Within r2SCAN, monoclinic LaGd3Ta12O36 (space group Cm) (remark: the magnetic order is undecided) is found to have a net magnetic moment of 0.1 μB/atom.

MgVO3 (space group P-1) was studied in r2SCAN+U, where its net magnetic moment equals 0.0 μB/atom.

Within HSE06, rhombohedral Th3AsN3 (space group R-3) is found to have a net magnetic moment of 0.0 μB/atom.

Ti2InN MAX phase was studied in LDA, where its net magnetic moment equals 0.0 μB/atom.

Within r2SCAN, alpha-PbO2-type magnesium difluoride is found to have a net magnetic moment of 0.0 μB/atom.

Within r2SCAN, tetragonal MnCo5Ge2 (space group I4/mmm) is found to have a net magnetic moment of 1.3 μB/atom.

Within r2SCAN+rVV10, VI2Br (space group C2/m) (remark: the magnetic order is undecided) is found to have a net magnetic moment of 0.5 μB/atom.

trigonal CaCd2Sb2 (space group P-3m1) was studied in r2SCAN+rVV10, where its net magnetic moment equals 0.0 μB/atom.